{"formula": "Ti6Pt7Al16", "sg": "Fm-3m", "case": "Au substituting for Pt (site 1 of 2), 1 in 7", "xc": "optB86b-vdW", "remark": "doubtful: it includes the strain energy of another functional's geometry", "substitutional energy [eV]": 1.9}
{"formula": "HfTi7C4N4", "sg": "R3m", "case": "Bi substituting for Ti (site 6 of 7), 14.3% Bi", "xc": "GGA-PBEsol", "remark": "doubtful", "DOS within ~0.4 eV of E_F [states/eV per atom]": 0.207}
{"formula": "Ag3 Ir1 Y4(110) slab", "sg": "P4/mmm, no. 123", "case": "4.9 Å thick film", "xc": "vdW-DF-C09", "DOS within ~0.2 eV of E_F [states/eV per atom]": 0.759}
{"formula": "HfRu2Ge", "sg": "Fm-3m", "xc": "vdW-DF3-opt1", "DOS within ~0.4 eV of E_F [states/eV per atom]": 0.197}